First-principles data

CsRbIn2O2 in Cm; GGA-PBEsol; orientationally averaged effective hole mass (harmonic average): 1.042 m_0; Hill-averaged shear modulus GH: 13.85 GPa; E_Hill: 34.73 GPa; Poisson's ratio νH in the Hill approximation: 0.254; polycrystalline longitudinal elastic wave velocity vl: 2.848 km s⁻¹
CsRb2Ag3Sb2 in R-3m; r2SCAN meta-GGA; orientationally averaged effective hole mass (harmonic average): 0.655 m_0; Hill-averaged shear modulus GH: 9.54 GPa; E_Hill: 24.59 GPa; second-order elastic constant C11: 30.85 GPa; second-order elastic constant C12: 11.79 GPa; second-order elastic constant C13: 13.89 GPa
NaCaP in F-43m; DFT-LDA (remark: doubtful); orientationally averaged effective hole mass (harmonic average): 3.371 m_0
In2S3 in Cmc2_1, 2D form, 1 layer; r2SCAN+D3(BJ)-ATM (remark: doubtful); orientationally averaged effective hole mass (harmonic average): 1.519 m_0
Li4SnPbI8 in P-1; N12 (remark: doubtful); orientationally averaged effective hole mass (harmonic average): 0.587 m_0
Al3GaGe4Se4 in Pm; rVV10 (remark: doubtful: the gap is so narrow that the bands may be inverted); orientationally averaged effective hole mass (harmonic average): 0.122 m_0
SrBi2O6 in P-31m; r2SCAN meta-GGA; orientationally averaged effective hole mass (harmonic average): 3.844 m_0
NiO2 in P6_3mc, 2D form, 4 layers; optPBE-vdW; orientationally averaged effective hole mass (harmonic average): 3.017 m_0
BiSbSeTe2 in R-3m, sheet, 1 layer; PBEsol+D3; orientationally averaged effective hole mass (harmonic average): 0.262 m_0
GaAl3AsPSb2 in Cm; r2SCAN meta-GGA; orientationally averaged effective hole mass (harmonic average): 0.200 m_0; Hill-averaged shear modulus GH: 39.56 GPa; E_Hill: 98.90 GPa; formation energy referenced to the Cm phases of GaAl3As2Sb2 and GaAl3P2Sb2: -2.031 meV per atom; Poisson's ratio νH in the Hill approximation: 0.250; Vickers hardness (empirical model): 5.974 GPa
ordered HfSe0.5S1.5 in Pm; r2SCAN+D3(BJ); orientationally averaged effective hole mass (harmonic average): 0.363 m_0; Hill-averaged shear modulus GH: 22.34 GPa; E_Hill: 55.66 GPa; formation energy referenced to the R-3m phases of HfS2 and HfSe2: 1.819 meV per atom; Poisson's ratio νH in the Hill approximation: 0.246
CrPO5 in P4/n; PBEsol+U+SOC (remark: doubtful); orientationally averaged effective hole mass (harmonic average): 3.442 m_0
PtS2Cl2 in C2/m; r2SCAN+rVV10 (remark: doubtful); orientationally averaged effective hole mass (harmonic average): 0.478 m_0
BaPb2Br3I3 in P-6; r2SCAN meta-GGA; orientationally averaged effective hole mass (harmonic average): 0.780 m_0; Hill-averaged shear modulus GH: 12.73 GPa; E_Hill: 33.86 GPa; highest zone-center phonon frequency of the computed cell: 130.8 1/cm; Poisson's ratio νH in the Hill approximation: 0.330; polycrystalline longitudinal elastic wave velocity vl: 2.820 km s⁻¹
Cs2MnF2Cl4 in I4/mmm; r2SCAN meta-GGA (remark: doubtful); orientationally averaged effective hole mass (harmonic average): 1.564 m_0
HgZn2SSe2 in Cm; DFT-LDA (remark: doubtful: the gap is so narrow that the bands may be inverted); orientationally averaged effective hole mass (harmonic average): 0.090 m_0
LaAlO3 in Imma; mBJ (remark: doubtful); orientationally averaged effective hole mass (harmonic average): 1.732 m_0
InGaS2 in P21/m; r2SCAN meta-GGA; orientationally averaged effective hole mass (harmonic average): 0.753 m_0
Mg4CdHgSe6 in P1; mBJ (remark: doubtful); orientationally averaged effective hole mass (harmonic average): 0.737 m_0
Ag2ZnBr4 in P-42m; GGA-PBEsol; orientationally averaged effective hole mass (harmonic average): 0.794 m_0; Hill-averaged shear modulus GH: 5.00 GPa; E_Hill: 13.60 GPa; second-order elastic constant C11: 21.50 GPa; second-order elastic constant C12: 10.62 GPa; second-order elastic constant C13: 16.08 GPa
Pt3SeS5 in Cm; rev-vdW-DF2 (remark: doubtful); orientationally averaged effective hole mass (harmonic average): 0.539 m_0
ZrW2O8 in C2/m; r2SCAN+D3(BJ) (remark: doubtful); orientationally averaged effective hole mass (harmonic average): 3.453 m_0
Sn2GeN4 in Imma; v2-sregTM; orientationally averaged effective hole mass (harmonic average): 0.856 m_0
Au3Al3Se5S in Cm; GGA-PBEsol (remark: doubtful); orientationally averaged effective hole mass (harmonic average): 0.514 m_0
NaSr2O6At in Fm-3m; r2SCAN meta-GGA; orientationally averaged effective hole mass (harmonic average): 1.419 m_0
CdGaSbSe in R3m; r2SCAN+SOC; orientationally averaged effective hole mass (harmonic average): 0.068 m_0
ordered Hf0.25Zr0.75S2 in R-3m; vdW-DF3-opt1; orientationally averaged effective hole mass (harmonic average): 0.364 m_0
Ir4As4Te3Se in R3; GGA-PBEsol; orientationally averaged effective hole mass (harmonic average): 0.339 m_0; Hill-averaged shear modulus GH: 97.46 GPa; E_Hill: 243.4 GPa; highest zone-center phonon frequency of the computed cell: 257.0 1/cm; optical transition energy (median): 3.392 eV; formation energy referenced to the P213 phases of IrAsTe and IrAsSe: 18.95 meV per atom
B5P2AsSb2 in R3m; GGA-PBEsol; orientationally averaged effective hole mass (harmonic average): 0.256 m_0
Cs2Rb2RhO4 in Cm; TASK (remark: doubtful); orientationally averaged effective hole mass (harmonic average): 4.215 m_0
CsHgInCl6 in P312; r2SCAN+D3(BJ)+SOC (remark: doubtful); orientationally averaged effective hole mass (harmonic average): 4.757 m_0
SnPb5SeTe2S3 in Pm; r2SCAN meta-GGA; orientationally averaged effective hole mass (harmonic average): 0.164 m_0; formation energy referenced to the Pm phases of SnPb5SeTe5 and SnPb5SeS5: 41.10 meV per atom